DFT results

When Li₃Ni₇TiO₁₁ (P1, triclinic) is calculated with DFT (r2SCAN), the shear elastic modulus is 97 GPa and the E-modulus is 245 GPa.
When WMo2O6 (P42/mnm) is calculated with r2SCAN+U, the maximum on-site magnetic moment is 1.67 Bohr magnetons, the magnetization is 0.00 T and the energy change from FM to the most stable non-FM ordering is -66 meV per magnetic atom.
When FeNiSi2 (P21) is calculated with DFT (r2SCAN) (remark: the magnetic order is undecided), the magnetic moment is 0.00 μ_B/atom.
We ran anisotropic Eliashberg theory in PBEsol on Na₄B₅C₅ (Cm, monoclinic) and found that its superconducting transition temperature from anisotropic Eliashberg theory is 65.3 K.
We ran r2SCAN's bands fitted to HSE06's (with spin-orbit coupling) on Au3Sn5P6 (I-43m) (temperature: 600, bands: hse06, carriers: holes, doping: 19) and found that its HSE06+SOC band gap of the bands used is 0.83 eV.
When (NO)(AsF6) (Pa-3) is calculated with r2SCAN+rVV10, the shear elastic modulus is 13 GPa and the E-modulus is 33 GPa.
We ran hybrid DFT (HSE06) on In₂S₁₅ (R3, rhombohedral) and found that its E_f is -0.12 eV/atom.
We ran G₀W₀@r2SCAN on BaPdP₂O₇ (C2/m, monoclinic) and found that its calculated direct–fundamental quasiparticle gap difference (G₀W₀, electron–hole interaction neglected) is 0.04 eV.
We ran r2SCAN+rVV10 on K2Sn2O3 (R32) and found that its shear elastic modulus is 23 GPa and its E-modulus is 57 GPa.
We ran DFT (r2SCAN) on Ba₈PtHf₇O₂₄ (P3̄m1, trigonal) and found that its D_calc is 8.19 g/cm3, its energy above the convex hull of competing phases is 25 meV per atom and its cohesive energy (E_coh) is 6.76 eV/atom.
When Be₉Si₃N₁₀ (Pm, monoclinic) (temperature: 300) is calculated with Boltzmann equation in r2SCAN+rVV10, the average κ_lat (r2SCAN+vdW, 300 K) is 19.0 W m⁻¹ K⁻¹, the smallest eigenvalue of the κL tensor at 300 K (r2SCAN-BTE) is 14.75 W m⁻¹ K⁻¹, the κL anisotropy (max/min) at 300 K from the r²SCAN phonon BTE is 1.70, the mean phonon Γ/ω at 300 K (r2SCAN BTE) is 1.30 % and the relative coherence contribution to the lattice thermal conductivity at 300 K (BTE, r2SCAN) is 4.33 %.
We ran HSE06, on the structure from HSEsol on pyrochlore yttrium dititanate and found that its high-frequency dielectric constant (HSE06) is 4.85.
When Li3Ti4Pd2Pt2In3Sn (Cm) is calculated with r2SCAN+rVV10, the E_f is -0.65 eV/atom.
When LiInSeS (R3m, rhombohedral) is calculated with r2SCAN+rVV10, the cell volume per atom is 19.9 Å³/atom.
When BaMg₄SnBi₂ (R3̄m, rhombohedral) (temperature: 900, bands: hse06, carriers: electrons, doping: 19) is calculated with AMSET without the carriers' screening of phonons (r2SCAN's bands fitted to HSE06's, with spin-orbit coupling), the n-type carrier mobility at 900 K computed with AMSET is 56 cm² V⁻¹ s⁻¹, the electron mobility μe at 900 K along the second-highest-mobility axis (AMSET) is 73 cm² V⁻¹ s⁻¹, the POP share of the total electron scattering rate at 900 K (pure crystal) is 90 %, the electron POP scattering rate at 900 K (undoped crystal) is 102.4 per ps, the electron mobility at n = 10¹⁹ cm⁻³ and 900 K (AMSET) is 53 cm² V⁻¹ s⁻¹ and the electrical conductivity σ calculated with AMSET for 10¹⁹ cm⁻³ electron doping at 900 K is 128 S/cm.
We ran Boltzmann equation in the hybrid HSE06 on Fe3Al2Si3 (P-1) (temperature: 300) and found that its Tr(κph)/3 at 300 K at the HSE06 level is 13.83 W m⁻¹ K⁻¹, its phonon thermal conductivity κph in the direction where it is lowest, from the Boltzmann equation with HSE06 at 300 K is 12.03 W m⁻¹ K⁻¹, its ratio of κL along the most conductive direction to that along the least conductive at 300 K (Boltzmann transport, HSE06) is 1.27, its mean relative phonon linewidth at 300 K (HSE06) is 0.6 % and its relative coherence contribution to the lattice thermal conductivity at 300 K (BTE, HSE06) is 2.91 %.
When Rb₂CuZnSiAs₃ (Pm, monoclinic) is calculated with r2SCAN with independent particles and HSE06's gap, where absorption reaches 1 per μm (remark: 0.57 eV above the gap), the photon energy at which the absorption coefficient reaches 1 μm⁻¹ is 1.56 eV.
When Cs₂TeSeS (Cc, monoclinic) is calculated with r2SCAN+rVV10, the shear elastic modulus is 10 GPa and the E-modulus is 24 GPa.
We ran r2SCAN+U on Ir2MoO6 (P42/mnm) and found that its E_f is -1.37 eV/atom.
When caesium magnesium fluoride (P6₃/mmc, hexagonal) is calculated with hybrid DFT (HSE06), the E_f is -3.33 eV/atom.
When K₂MoO₂F₄ (Cm, monoclinic) is calculated with hybrid DFT (HSE06), the calculated bandgap is 5.15 eV.
We ran DFT (r2SCAN) on Li₂BeGeS₄ (C222₁, orthorhombic) and found that its lattice contribution to the thermal conductivity along a at 300 K (Boltzmann transport, r2SCAN functional) is 5.03 W m⁻¹ K⁻¹, its lattice thermal conductivity along the b axis at 300 K (BTE, r2SCAN) is 4.19 W m⁻¹ K⁻¹, its c-axis κ_lat at 300 K from first-principles Boltzmann transport (r²SCAN) is 5.85 W m⁻¹ K⁻¹, its phonon mean-free-path at a normalised accumulated thermal conductivity of 0.5 at 300 K (Peierls–Boltzmann equation, r²SCAN) is 67.3 nm, its directionally averaged lattice thermal conductivity κl at 300 K for a monoisotopic composition (Peierls–Boltzmann equation, r2SCAN) is 5.08 W m⁻¹ K⁻¹ and its 4ph scattering rate Γ_4ph normalised by the total rate for heat-carrying modes at 300 K (BTE with r2SCAN force constants) is 10.5 %.
We ran DFT (r2SCAN) on NaInSn₃Ge₂ (P2₁2₁2, orthorhombic) and found that its calculated bandgap is 0.24 eV.
When Na₄SrBi₂ (Fd3̄m, cubic) is calculated with HSE06+D3, the cell volume per atom is 29.1 Å³/atom.